Task: estimate the DFT-r2SCAN result for B₅Sb₃As₂ (Imm2, No. 44).
Answer: V/N 16 Å^3/atom

Task: estimate the DFT-r2SCAN result for Ga₂AlAsSb₂ (Imm2, No. 44) (-1% biaxial strain parallel to (001)).
Answer: calculated bandgap 0.6 eV

Q: What does PET-OMat-S (machine-learned potential) give for hexagonal lanthanum oxysulfide (+1.2% biaxial strain parallel to (112̄0))?
A: The E(ε) − E(0) is 2.947 meV atom⁻¹ and the mean in-plane normal stress in the tension-positive convention is 1.939 GPa.

Task: estimate the DFT-r2SCAN result for Al₃As₂Sb (I4̄m2, No. 119) (-2% biaxial strain parallel to (001)).
Answer: ε(0) 11